DFT results

1. Rb2As3 (#69), neutral point defect O(i), 30-atom cell, Rb-rich: MACE-MPA-0 (machine-learned potential) defect formation energy -2.3 eV
2. In2Se5 (#87), neutral point defect Va(In), 28-atom cell, In-rich: DFT-PBEsol (remark: doubtful) defect formation energy 3.7 eV
3. YPtSi2 (P21/m), neutral Si vacancy (4-fold site), 32-atom cell, from the pure elements: DFT-PBEsol defect formation energy 1.7 eV
4. NbWMo6 (P4/mmm), neutral W-on-Mo antisite (site 1 of 3), 32-atom cell, from the pure elements: PET-OMAD-S (machine-learned potential) defect formation energy 0.0 eV
5. CsRbHgTe (#216), neutral point defect Va(Rb), 32-atom cell, from the pure elements: DFT-r2SCAN defect formation energy 2.6 eV
6. ordered Sn0.25Si0.75O2 (#5), neutral point defect Va(O) (site 3 of 4), 24-atom cell, from the pure elements: DFT-PBEsol defect formation energy 3.6 eV
7. Ba3Sr5Ti8O24 (#123), neutral point defect Ti(Sr) (site 2 of 4), 40-atom cell, from the pure elements: DFT-r2SCAN (remark: doubtful: the cell's symmetry or starting geometry may have kept it from a lower structure) defect formation energy 4.3 eV
8. LiEuPSe4 (#40), neutral point defect Va(P), 28-atom cell, from the pure elements: DFT-r2SCAN defect formation energy 1.9 eV
9. Au6Si (P4/mmm), neutral Au vacancy (site 2 of 3), 28-atom cell, Si-rich: MACE-MPA-0 (machine-learned potential) defect formation energy 0.3 eV
10. MgSc3Pt2 (Pmc21), neutral Pt vacancy (next to 4 Mg and 5 Sc), 24-atom cell, from the pure elements: DFT-PBEsol defect formation energy 3.1 eV
11. Hf3Zr2S8Te2 (#164), neutral point defect Zr(Hf) (site 2 of 2), 45-atom cell, from the pure elements: optB88-vdW (remark: doubtful: it includes the strain energy of another functional's geometry) defect formation energy 0.2 eV
12. Zr4Au3In (#123), neutral point defect Va(Au) (site 2 of 3), 32-atom cell, from the pure elements: r²SCAN+SOC defect formation energy 2.7 eV
13. KLaGeS4 (#4), neutral point defect Va(Ge), 28-atom cell, from the pure elements: mBEEF (remark: doubtful: it includes the strain energy of another functional's geometry) defect formation energy 3.6 eV
14. Sr2Cu3Al6 (#157), neutral point defect N(i), 33-atom cell, from the pure elements: DFT (LDA) (remark: doubtful: it includes the strain energy of another functional's geometry) defect formation energy -1.8 eV
15. Pb5SnS5Te (#156), neutral point defect Li(i), 36-atom cell, from the pure elements: DFT-HSE06 (remark: doubtful: it includes the strain energy of another functional's geometry) defect formation energy -0.6 eV
16. Cs2ReFBr5 (#107), neutral point defect Va(Cs), 36-atom cell, from the pure elements: MACE-MPA-0 (machine-learned potential) (remark: not the ground state) defect formation energy 3.4 eV
17. Mg5Zn (#155), neutral point defect Mg(Zn), 48-atom cell, Zn-rich: PET-MAD-S 1.6 (machine-learned potential) defect formation energy 0.0 eV
18. La3CuO6 (Cmc21), neutral La interstitial, 40-atom cell, from the pure elements: DFT-r2SCAN defect formation energy -5.7 eV
19. YRhBC (#129), neutral point defect Rh(i), 32-atom cell, from the pure elements: DFT-HSE06 (remark: doubtful: it includes the strain energy of another functional's geometry) defect formation energy 2.6 eV
20. SnGeSb4Te8 (#6), neutral point defect Te(Sb) (site 2 of 4), 28-atom cell, from the pure elements: r²SCAN+D3(BJ) defect formation energy 0.9 eV
21. YPt3Ni2 (P6/mmm), neutral Ni vacancy, 36-atom cell, from the pure elements: DFT-HSE06 (remark: doubtful: it includes the strain energy of another functional's geometry) defect formation energy 0.7 eV
22. LaScPd6 (P4/mmm), neutral Sc vacancy, 32-atom cell, from the pure elements: DFT-PBEsol defect formation energy 5.4 eV
23. Ti3Rh4Au (R-3m), neutral Rh vacancy (14-fold site), 32-atom cell, from the pure elements: DFT-HSE06 (remark: doubtful: it includes the strain energy of another functional's geometry) defect formation energy 2.5 eV
24. La2AgAu3Sn4 (#115), neutral point defect Va(Au) (5-fold site), 30-atom cell, from the pure elements: optPBE-vdW (remark: doubtful: it includes the strain energy of another functional's geometry) defect formation energy 0.3 eV
25. TlSbO3 (#148), neutral point defect Va(Tl), 30-atom cell, from the pure elements: SevenNet-l3i5 (machine-learned potential) defect formation energy 1.9 eV
26. Mn3Ir (Pm-3m), neutral C interstitial, 32-atom cell, Mn-rich: DFT-PBEsol (remark: doubtful) defect formation energy -1.3 eV
27. Ga6AlPAs6 (#160), neutral point defect Al(i), 42-atom cell, from the pure elements: DFT-PBEsol defect formation energy 3.0 eV
28. CdHg2Zn3S6 (#156), neutral point defect Va(S) (next to 1 Hg and 3 Zn), 48-atom cell, from the pure elements: r²SCAN+D3(BJ) defect formation energy 2.4 eV
29. HfZrAsP (#187), neutral point defect Va(Hf), 32-atom cell, from the pure elements: DFT-r2SCAN defect formation energy 3.3 eV
30. CdHg6ZnSe8 (#111), neutral point defect Va(Hg) (site 3 of 3), 32-atom cell, from the pure elements: DFT-HSE06 (remark: doubtful: it includes the strain energy of another functional's geometry) defect formation energy 2.9 eV
31. Ru3Sn2S2 (#166), neutral point defect H(i), 28-atom cell, from the pure elements: MACE-MPA-0 (machine-learned potential) defect formation energy 0.3 eV
32. Ti2Nb2CN3 (P4/mmm), neutral C-on-N antisite (next to 2 Nb and 4 Ti), 32-atom cell, from the pure elements: PET-OMat-S (machine-learned potential) defect formation energy 1.2 eV